First-principles data

cassiterite (tin dioxide), zinc-hydrogen pair (Zn$_\text{Sn}$–H$_\text{i}$), charge 0, spin 1/2, about C1 symmetry, nucleus: Sn with 6 O at 2.01 to 2.07 Å, 4.72 Å from the atom with the most spin by r²SCAN on HSE06 geometries → net spin on the atom (in its Voronoi cell) -0.001 electrons
baddeleyite-type hafnia, magnesium-tungsten pair (Mg$_\text{Hf}$–W$_\text{Hf}$), charge -2, spin 1, about C1 symmetry, nucleus: W with 7 O at 1.96 to 2.22 Å, part of the defect and with the most spin by HSE06 → net spin on the atom (in its Voronoi cell) 1.501 electrons, net s spin on the atom (in its PAW sphere) 0.072 electrons, net p spin on the atom (in its PAW sphere) 0.005 electrons, net d spin on the atom (in its PAW sphere) 1.425 electrons, net f spin on the atom (in its PAW sphere) 0.001 electrons
zinc-blende GaAs in F-43m, N on As's site next to Si on Ga's site, charge 0, spin 1/2, about Cs symmetry, nucleus: Ga with 4 As at 2.44 to 2.51 Å, 4.3 Å from the atom with the most spin, mean of 2 alike by DD-PBE0 on HSE06 geometries (remark: this charge is never the stable one; probably depends on the cell's size) → net spin on the atom (in its Voronoi cell) 0.026 electrons
4H-silicon carbide in P6$_{3}$mc, hexagonal, boron-beryllium pair (B$_\text{C}$–Be$_\text{Si}$), 4H polytype, charge -2, spin 1/2, on the hexagonal site of Si and the quasi-cubic site of C, about Cs symmetry, nucleus: C with 3 Si at 1.84 to 1.85 Å and 1 Be at 1.85 Å, 3.11 Å from the atom with the most spin, mean of 2 alike by r²SCAN on HSE06 geometries → net spin on the atom (in its Voronoi cell) 0.037 electrons
HfZrO$_{4}$ (HZO) in Pc, monoclinic, fluorine-silicon pair (F$_\text{O}$–Si$_\text{Hf}$), polar orthorhombic phase, Hf and Zr in alternate (001) planes, charge 0, spin 1/2, on the O site with 2 Hf and 1 Zr at a mean 2.11 Å, about C1 symmetry, nucleus: Hf with 7 O at 2.03 to 2.26 Å, 3.39 Å from the atom with the most spin by DD-PBE0 on HSE06 geometries (remark: this charge is never the stable one) → net spin on the atom (in its Voronoi cell) 0.009 electrons
HfSiO4 in I41/amd, Al on Si's site next to P on Si's site, charge -1, spin 1/2, about C1 symmetry, nucleus: Hf with 8 O at 2.10 to 2.27 Å, 3.49 Å from the atom with the most spin by DD-PBE0 on HSE06 geometries (remark: this charge is never the stable one) → net spin on the atom (in its Voronoi cell) 0.007 electrons
silicon-I, platinum-sulfur pair (Pt$_\text{Si}$–S$_\text{Si}$), charge 0, spin 1, about C3v symmetry, nucleus: Pt with 3 Si at 2.32 to 2.33 Å and 1 S at 2.42 Å, part of the defect and with the most spin by HSE06 (remark: the ground state is unsure; sensitive to the k-mesh) → net spin on the atom (in its Voronoi cell) 0.498 electrons, net s spin on the atom (in its PAW sphere) -0.003 electrons, net p spin on the atom (in its PAW sphere) 0.053 electrons, net d spin on the atom (in its PAW sphere) 0.151 electrons
bixbyite yttria, aluminum-nitrogen pair (Al$_\text{Y}$–N$_\text{O}$), charge 0, spin 1/2, on the Y site with 6 O at a mean 2.28 Å, about C1 symmetry, nucleus: Y with 5 O at 2.23 to 2.34 Å and 1 N at 2.46 Å, 2.46 Å from the atom with the most spin by PBEsol on HSE06 geometries → net spin on the atom (in its Voronoi cell) -0.004 electrons
baddeleyite (zirconium dioxide), manganese on the zirconium site (Mn$_\text{Zr}$), charge +2, spin 1/2, about C1 symmetry, nucleus: Mn with 6 O at 1.84 to 2.00 Å, part of the defect and with the most spin by r²SCAN on HSE06 geometries (remark: the ground state is unsure; may be spin-contaminated) → net spin on the atom (in its Voronoi cell) 2.850 electrons
zinc-blende GaP in F-43m, Te on P's site next to a vacancy of Ga, charge -1, spin 1/2, about Cs symmetry, nucleus: Ga with 4 P at 2.35 to 2.38 Å, 2.35 Å from the atom with the most spin, mean of 2 alike by r²SCAN on HSE06 geometries → net spin on the atom (in its Voronoi cell) 0.007 electrons
alpha-aluminum oxide, manganese on the aluminum site (Mn$_\text{Al}$), charge +1, spin 3/2, about C3 symmetry, nucleus: Al with 6 O at 1.85 to 1.96 Å, 3.28 Å from the atom with the most spin, mean of 3 alike by DD-PBE0 on HSE06 geometries → net spin on the atom (in its Voronoi cell) 0.002 electrons
hexagonal La2O3 in P-3m1, Ni on La's site, charge -1, spin 1, about C3v symmetry, nucleus: Ni with 4 O at 2.00 to 2.03 Å, part of the defect and with the most spin by DD-PBE0 on HSE06 geometries → net spin on the atom (in its Voronoi cell) 1.771 electrons
wurtzite GaN in P63mc, Mg on Ga's site next to Mn on Ga's site, charge -1, spin 2, about Cs symmetry, nucleus: Mn with 4 N at 1.89 to 2.02 Å, part of the defect and with the most spin by HSE06 → net spin on the atom (in its Voronoi cell) 3.821 electrons, net s spin on the atom (in its PAW sphere) 0.024 electrons, net p spin on the atom (in its PAW sphere) 0.051 electrons, net d spin on the atom (in its PAW sphere) 3.656 electrons
wurtzite AlN in P63mc, Sc on Al's site next to interstitial N, charge 0, spin 1/2, about Cs symmetry, nucleus: Sc with 6 N at 2.03 to 2.78 Å, part of the defect, 2.08 Å from the atom with the most spin by DD-PBE0 on HSE06 geometries → net spin on the atom (in its Voronoi cell) -0.011 electrons
alpha-germanium, copper substitutional (Cu$_\text{Ge}$), at the measured lattice, charge 0, spin 1/2, about Cs symmetry, nucleus: Ge with 1 Cu at 2.30 Å and 3 Ge at 2.45 Å, 2.3 Å from the atom with the most spin by PBEsol on HSE06 geometries (remark: probably depends on the cell's size; sensitive to the k-mesh) → net spin on the atom (in its Voronoi cell) 0.007 electrons
cubic diamond (carbon), germanium-nitrogen pair (Ge$_\text{C}$–N$_\text{C}$), charge 0, spin 1/2, about Cs symmetry, nucleus: C with 4 C at 1.49 to 1.55 Å, 1.49 Å from the atom with the most spin, mean of 2 alike by r²SCAN on HSE06 geometries → net spin on the atom (in its Voronoi cell) -0.005 electrons